Simulation summary

With AM05, we obtain for intermetallic Ba$_{2}$Au in Cmce, orthorhombic (remark: doubtful: it relaxed to a cell whose proportions differ from the given one's by over 8%) an electronic density of states near the Fermi level (within about 0.2 eV) of 0.758 states/eV per atom.
Calculations on CaYAu2Ga4 in Amm2 with rMS-RPBEl yield an electronic density of states near the Fermi level (within about 0.2 eV) of 0.235 states/eV per atom.
With rVV10, we obtain for intermetallic Cu$_{2}$Ag$_{3}$ in C2/m, monoclinic an electronic density of states near the Fermi level (within about 0.2 eV) of 0.277 states/eV per atom.
With optB88-vdW, we obtain for intermetallic VWAl in Cmcm, orthorhombic an electronic density of states near the Fermi level (within about 0.2 eV) of 0.469 states/eV per atom.